First-principles data

Formula	Space group	Theory	Result
PbHgS2	#156	rev-vdW-DF2	density ρ 6.422 g cm⁻³; mean nearest-neighbor separation 2.641 Å; unit-cell parameter a 4.230 Å; unit-cell edge length c 7.877 Å; average distance from the Hg site to its 4 nearest neighbors 2.586 Å
Ta3NbSi4C8	#119	PBE	near-Fermi-level density of states (DOS, window half-width ≈ 0.4 eV) 0.528 states/eV per atom